hydroxylated α-cristobalite SiO2(101) (4.9 OH/nm², single silanols), etch step (*CH2)SiF2(CH3) + HF(g) + NH3(g) → *CH3 + NH3(g) + SiF3(CH3)(g) (HF breaking the last Si-C back bond, with NH3 as the proton's relay), 1.63 nm² supercell by HSE06-D3(BJ)//r2SCAN+rVV10 with a ωB97M-V cluster correction (remark: r2SCAN+rVV10 missed its lab check on barriers; a higher saddle may lie on the way; the saddle covers only a later part of the step) → barrier height relative to the separated reactants 0.18 eV